{"formula": "amorphous InGaZnO4 generated with a cooling rate of 270 K/ps", "case": "O atom (of a hydroxyl; neighbours Zn at 1.98 Å (which has 4 O), Zn at 1.99 Å (5 O), In at 2.13 Å (5 O); H at 1.030 Å; 1.03 Å from the defect) at interstitial H (charge +1; as a hydroxyl; nearest metals Zn at 2.4 Å, Zn at 2.5 Å, Zn at 2.6 Å, Ga at 2.6 Å and In at 2.6 Å), smeared by 1 eV, energy axis anchored to the peak position measured for ZnO", "xc": "LAK with a full core hole on r2SCAN geometries", "remark": "such values missed their lab check; a learned potential made the glass", "onset of the O K-edge absorption (where the cross-section reaches 0.25 Mb) [eV]": 533.43, "centroid of the O K-edge absorption (over 528 to 548 eV) [eV]": 540.02, "peak energy of the O K-edge absorption (1st of 2 peaks) [eV]": 540.7, "peak energy of the O K-edge absorption (2nd of 2 peaks) [eV]": 546.6}